Computed values

## CuRhS₄Si (Imma, orthorhombic)
DFT (r2SCAN) results
root-mean-square displacement of copper atoms along a at 298 K: 0.086 angstrom
rms displacement of Cu along the b axis at 298 K: 0.097 angstrom
u_rms,∥c(Cu, 298 K): 0.091 angstrom
root-mean-square displacement of rhodium atoms along a at 298 K: 0.058 angstrom
rms displacement of Rh along the b axis at 298 K: 0.057 angstrom
u_rms,∥c(Rh, 298 K): 0.056 angstrom

## CaSnWO6 (P-31c)
DFT (r2SCAN) results
remark: without LO-TO splitting
highest-frequency Γ mode without LO–TO splitting: 783 cm⁻¹